First-principles data

Formula  System  Method  Remark  Result
polar orthorhombic (Pca21) ZrO2  (001) film at +2% biaxial strain  r2SCAN+rVV10  not checked against measurements  average clamped static dielectric constant 27.5; static relative permittivity ε<sub>r</sub> along the film normal at constant strain 28.6; one third of the trace of the optical dielectric tensor 5.06; clamped static relative permittivity along a (long axis) 22.4; static dielectric constant along b at fixed strain 31.4; ε<sub>33</sub>^S (static, polar axis c) 28.6
gaseous IO⁺  triplet, cation of: iodine monoxide  ωB97X-D3(BJ)  -  E<sub>ZPE</sub> 0.055 eV; harm. freq. 888 cm-1
complex ion [Ti(H<sub>2</sub>O)<sub>7</sub>]⁴⁺ dissolved in water  capped trigonal prismatic, singlet  B3LYP-D4/C-PCM with 12 explicit outer waters  -  average Ti–OH₂ bond length 2.037 Å; mean number of H-bonds donated by the solute to the outer waters 13; average hydrogen-bond number ⟨N<sub>HB</sub>⟩ (donor: outer waters, acceptor: solute) 0.0
beta-Si<sub>3</sub>N<sub>4</sub>  Mg replacing Si (MgSi), net spin 1 μB at charge -1 and 0 μB at charge -2  HISS  this method missed its lab check  E(-/2-) - E<sub>VBM</sub> 1.89 eV; E<sub>CBM</sub> - E(-/2-) 4.73 eV